Calculated properties

r²SCAN gives Sc2Mg2Pd (space group I4/mmm) an electronic density of states at the Fermi level N(EF) of 0.46 per eV per atom.

r²SCAN gives MgRhIrSi (space group F-43m) an electronic density of states at the Fermi level N(EF) of 0.33 per eV per atom.

r²SCAN predicts that PbGaTeO6 (space group P-31c) has an electronic density of states at the Fermi level N(EF) of 0.24 per eV per atom.

r²SCAN gives TiNiCu2 (space group F-43m) an electronic density of states at the Fermi level N(EF) of 0.77 per eV per atom.

r²SCAN gives La6IrPt5 (space group C2/m) an electronic density of states at the Fermi level N(EF) of 0.47 per eV per atom.

r²SCAN gives Hf2MoAl3 (space group R-3m) an electronic density of states at the Fermi level N(EF) of 0.61 per eV per atom.

r²SCAN gives ScMn4Pd15 (space group P4/mmm) an electronic density of states at the Fermi level N(EF) of 0.74 per eV per atom.

r²SCAN+rVV10 predicts that KCuTeSe3 (space group P21/m) has an electronic density of states at the Fermi level N(EF) of 0.15 per eV per atom.